{"formula": "triclinic Pt2SnZrSe8", "sg": "#1", "xc": "evGW@r²SCAN", "calculated E_gap [eV]": 1.25}
{"formula": "Fe3Pd", "sg": "Pmmn", "xc": "AM05", "calculated E_gap [eV]": 0.00}